Computed values

## tetragonal Sn3NiBa (space group No. 107), r2SCAN structure
LAK results
average Fermi velocity: 6.99 ×10⁵ m/s

## orthorhombic Rh3Te2 (space group No. 63), r2SCAN structure, axes a < c < b
LAK results
average Fermi velocity: 4.77 ×10⁵ m/s